First-principles data

compound  space group  system  theory  remark  result
monoclinic HfO2  P21/c  C on O's site next to a vacancy of O, on the O site with 4 Hf neighbours at a mean 2.20 Å and the O site with 3 Hf neighbours at a mean 2.08 Å, net spin 0 μB at charge +2 and 1 μB at charge +1, in a metastable form at charge +2  HISS  one charge is never the lowest (negative U); a lower electronic state was found; such values missed their lab check  vertical emission energy for recombination of a conduction band electron with the defect in charge state +2 0.72 eV; vertical excitation energy from the defect level to the CBM, initial charge state +1 5.84 eV
monoclinic ZrO2  P21/c  interstitial Zr, net spin 0 μB at charge +2 and 1 μB at charge +1  HISS  a lower electronic state was found; the host also self-traps holes; such values missed their lab check  vertical emission energy for radiative capture of a hole by the defect in charge state +1 3.90 eV; vertical valence-band-to-defect transition energy, initial charge +2 5.45 eV
4H-SiC  P63mc  Ge on Si's site next to a vacancy of Si, on the quasi-cubic site of Si and the quasi-cubic site of Si, net spin 2 μB at charge -2 and 1 μB at charge -3  HISS  the spin is unsure; the pair isn't bound at some charges; such values missed their lab check  vertical emission energy for recombination of a conduction band electron with the defect in charge state -2 0.19 eV; vertical excitation energy from the defect level to the CBM, initial charge state -3 1.07 eV; vertical emission energy for radiative capture of a hole by the defect in charge state -3 2.61 eV; vertical valence-band-to-defect transition energy, initial charge -2 3.49 eV
diamond cubic elemental silicon  -  (Ge(Si) + C(i)) complex, net magnetization 1 μB (q = +1), 0 μB (q = 0)  HISS  such values missed their lab check  vertical emission energy for recombination of a conduction band electron with the defect in charge state +1 0.77 eV; vertical excitation energy from the defect level to the CBM, initial charge state 0 1.05 eV; vertical emission energy for radiative capture of a hole by the defect in charge state 0 0.38 eV; vertical valence-band-to-defect transition energy, initial charge +1 0.65 eV
HfZrO4  Pc  Ga on Hf's site next to a vacancy of O, on the O site with 2 Hf + 1 Zr neighbours at a mean 2.11 Å, net spin 0 μB at charge -1 and 1 μB at charge -2  HISS  the host also self-traps holes; such values missed their lab check  vertical emission energy for radiative capture of a hole by the defect in charge state -2 4.87 eV
cubic indium sesquioxide  -  (N(O) + H(i)) complex, net magnetization 1 μB (q = +1), 0 μB (q = 0), metastable geometry for q = 0  DD-r2SCAN  one charge is never the lowest (negative U); such values missed their lab check  vertical emission energy for recombination of a conduction band electron with the defect in charge state +1 0.16 eV; vertical excitation energy from the defect level to the CBM, initial charge state 0 2.43 eV
wurtzite AlN  P63mc  Sc on Al's site next to interstitial H, net spin 1 μB at charge 0 and 0 μB at charge -1  r²SCAN  one charge is never the lowest (negative U); such energies were too low in their lab check  vertical emission energy for recombination of a conduction band electron with the defect in charge state 0 2.17 eV; vertical excitation energy from the defect level to the CBM, initial charge state -1 4.22 eV; vertical emission energy for radiative capture of a hole by the defect in charge state -1 0.68 eV; vertical valence-band-to-defect transition energy, initial charge 0 2.74 eV
wurtzite zinc monoxide  -  point defect C(O), net magnetization 1 μB (q = +3), 0 μB (q = +2), metastable geometry for q = +3  HSE  one charge is never the lowest (negative U); such energies were too low in their lab check  vertical emission energy for recombination of a conduction band electron with the defect in charge state +3 0.57 eV; vertical excitation energy from the defect level to the CBM, initial charge state +2 2.54 eV; vertical valence-band-to-defect transition energy, initial charge +3 1.97 eV
β-gallia  C2/m, No. 12  (S(O) + H(i)) complex, O site with 3 Ga ligands, mean bond length 1.91 Å, net spin moment 1 μB when the charge is +2 and 0 μB when it is +1  HSE  one charge is never the lowest (negative U); the pair isn't bound at some charges; such energies were too low in their lab check  vertical emission energy for recombination of a conduction band electron with the defect in charge state +2 2.26 eV
C  Fd-3m  O on C's site, net spin 0 μB at charge 0 and 1 μB at charge -1  r²SCAN  the spin is unsure; may be a broken-symmetry spin state; such energies were too low in their lab check  vertical emission energy for recombination of a conduction band electron with the defect in charge state 0 0.71 eV; vertical excitation energy from the defect level to the CBM, initial charge state -1 0.91 eV; vertical emission energy for radiative capture of a hole by the defect in charge state -1 3.45 eV; vertical valence-band-to-defect transition energy, initial charge 0 3.65 eV
wurtzite gallium mononitride  -  (In(Ga) + N(i)) complex, net magnetization 1 μB (q = +2), 2 μB (q = +1)  r²SCAN  the pair isn't bound at some charges; one charge would lose its carrier to a band; such energies were too low in their lab check  vertical emission energy for recombination of a conduction band electron with the defect in charge state +2 1.62 eV; vertical valence-band-to-defect transition energy, initial charge +2 0.75 eV
InGaZnO4  P2/m  Zn on Ga's site next to a vacancy of Ga, with its cations ordered, net spin 0 μB at charge -2 and 1 μB at charge -3, in a metastable form at charge -2  DD-r2SCAN  one charge is never the lowest (negative U); may be a broken-symmetry spin state; the pair isn't bound at some charges; such values missed their lab check  vertical emission energy for recombination of a conduction band electron with the defect in charge state -2 0.51 eV; vertical excitation energy from the defect level to the CBM, initial charge state -3 2.92 eV; vertical emission energy for radiative capture of a hole by the defect in charge state -3 1.16 eV; vertical valence-band-to-defect transition energy, initial charge -2 3.57 eV
rutile titanium(IV) oxide  P4_2/mnm, No. 136  point defect Cu(Ti), net magnetization 1 μB (q = -2), 0 μB (q = -3)  HSE  depends on the cell's size; the host also self-traps holes; such energies were too low in their lab check  vertical emission energy for radiative capture of a hole by the defect in charge state -3 2.13 eV
cubic boron monoarsenide  F-43m, No. 216  point defect Mn(B), net magnetization 4 μB (q = 0), 5 μB (q = -1)  r²SCAN  such energies were too low in their lab check  vertical emission energy for recombination of a conduction band electron with the defect in charge state 0 0.82 eV; vertical excitation energy from the defect level to the CBM, initial charge state -1 0.97 eV; vertical emission energy for radiative capture of a hole by the defect in charge state -1 0.41 eV; vertical valence-band-to-defect transition energy, initial charge 0 0.55 eV
cubic MgO (magnesium monoxide)  Fm-3m, No. 225  point defect Nb(Mg), net magnetization 2 μB (q = +1), 3 μB (q = 0)  HISS  such values missed their lab check  vertical emission energy for recombination of a conduction band electron with the defect in charge state +1 1.18 eV; vertical excitation energy from the defect level to the CBM, initial charge state 0 3.80 eV; vertical emission energy for radiative capture of a hole by the defect in charge state 0 4.01 eV; vertical valence-band-to-defect transition energy, initial charge +1 6.63 eV
sinoite (disilicon dinitride oxide)  -  point defect F(O), net magnetization 1 μB (q = 0), 0 μB (q = -1), metastable geometry for q = -1  DD-r2SCAN  one charge is never the lowest (negative U); such values missed their lab check  vertical emission energy for recombination of a conduction band electron with the defect in charge state 0 0.94 eV; vertical excitation energy from the defect level to the CBM, initial charge state -1 3.92 eV; vertical emission energy for radiative capture of a hole by the defect in charge state -1 4.12 eV; vertical valence-band-to-defect transition energy, initial charge 0 7.10 eV
tetragonal strontium titanium oxide  I4/mcm, No. 140  point defect Re(Ti), net magnetization 0 μB (q = +3), 1 μB (q = +2)  DD-r2SCAN  depends on the cell's size; may include a distortion of the host itself; such values missed their lab check  vertical emission energy for recombination of a conduction band electron with the defect in charge state +3 0.61 eV; vertical excitation energy from the defect level to the CBM, initial charge state +2 2.50 eV; vertical emission energy for radiative capture of a hole by the defect in charge state +2 1.25 eV; vertical valence-band-to-defect transition energy, initial charge +3 3.14 eV
cubic yttrium(III) oxide  Ia-3, No. 206  point defect Al(Y), Y site with 6 O ligands, mean bond length 2.28 Å, net spin moment 1 μB when the charge is +1 and 0 μB when it is 0  DD-r2SCAN  such values missed their lab check  vertical emission energy for recombination of a conduction band electron with the defect in charge state +1 3.81 eV; vertical excitation energy from the defect level to the CBM, initial charge state 0 6.45 eV
zinc-blende GaAs  F-43m  Bi on Ga's site, net spin 1 μB at charge +1 and 0 μB at charge 0  DD-r2SCAN  such values missed their lab check  vertical emission energy for recombination of a conduction band electron with the defect in charge state +1 0.48 eV; vertical excitation energy from the defect level to the CBM, initial charge state 0 0.69 eV; vertical emission energy for radiative capture of a hole by the defect in charge state 0 0.66 eV; vertical valence-band-to-defect transition energy, initial charge +1 0.86 eV
alpha-quartz SiO2  P3221  interstitial B, net spin 1 μB at charge 0 and 0 μB at charge -1, in a metastable form at charge 0  HISS  one charge is never the lowest (negative U); such values missed their lab check  vertical emission energy for recombination of a conduction band electron with the defect in charge state 0 1.78 eV; vertical excitation energy from the defect level to the CBM, initial charge state -1 5.57 eV; vertical emission energy for radiative capture of a hole by the defect in charge state -1 3.41 eV; vertical valence-band-to-defect transition energy, initial charge 0 7.20 eV